r²SCAN predicts that an excess helium atom in a-Ti37Al27C36 (mean over cells, most stable site half filled in equilibrium with ideal He gas) (remark: not checked against measurements; a site's energy may be too low, if the glass itself settled; a cell of the glass isn't fully settled; a most stable site has a host atom moved to another place, and a lower one may have been missed; a learned potential made the glass) has a base-10 logarithm of the gas pressure in bar at 25 °C of 30.4, a base-10 logarithm of the gas pressure in bar at 100 °C of 25.5 and a base-10 logarithm of the gas pressure in bar at 400 °C of 16.8.

PBEsol on rescaled r2SCAN geometries gives an extra N atom in amorphous Ta4N (mean over cells, most stable site half filled in equilibrium with ideal N2 gas) (remark: not checked against measurements; a learned potential made the glass) a base-10 logarithm of the gas pressure in bar at 25 °C of -90.8, a base-10 logarithm of the gas pressure in bar at 100 °C of -70.7 and a base-10 logarithm of the gas pressure in bar at 400 °C of -35.3.